{"compound": "baddeleyite-type hafnium dioxide", "system": "substitutional P impurity at the Hf site (P_Hf), charge 0, spin 1/2, about C1 symmetry, nucleus: O with 3 Hf at 2.09 to 2.16 Å, 2.65 Å from the atom with the most spin", "method": "hybrid DFT (HSE06)", "remark": "this charge is never the stable one", "principal ¹⁷O hyperfine value (smallest in size) [MHz]": -9.55, "principal ¹⁷O hyperfine value (middle in size) [MHz]": -9.60, "principal ¹⁷O hyperfine value (largest in size) [MHz]": -29.1, "core-polarization part of the isotropic ¹⁷O hyperfine coupling [MHz]": 5.03}
{"compound": "alpha-quartz silicon dioxide", "system": "substitutional C impurity at the Si site (C_Si), charge -1, spin 1/2, about C1 symmetry, nucleus: O with 1 C at 1.36 Å and 1 Si at 1.63 Å, 1.36 Å from the atom with the most spin, the higher in isotropic coupling's size of 2 such", "method": "hybrid DFT (HSE06)", "remark": "this charge is never the stable one", "principal ¹⁷O hyperfine value (smallest in size) [MHz]": 10.1, "principal ¹⁷O hyperfine value (middle in size) [MHz]": 11.0, "principal ¹⁷O hyperfine value (largest in size) [MHz]": -39.9, "core-polarization part of the isotropic ¹⁷O hyperfine coupling [MHz]": 12.1}
{"compound": "α-aluminium oxide", "system": "substitutional Sb impurity at the Al site (Sb_Al), charge -1, spin 1/2, about C3 symmetry, nucleus: O with 4 Al at 1.88 to 2.00 Å, 2.93 Å from the atom with the most spin, mean of 3 alike", "method": "hybrid DFT (HSE06)", "principal ¹⁷O hyperfine value (smallest in size) [MHz]": -37.0, "principal ¹⁷O hyperfine value (middle in size) [MHz]": -37.1, "principal ¹⁷O hyperfine value (largest in size) [MHz]": -51.9, "core-polarization part of the isotropic ¹⁷O hyperfine coupling [MHz]": 3.23}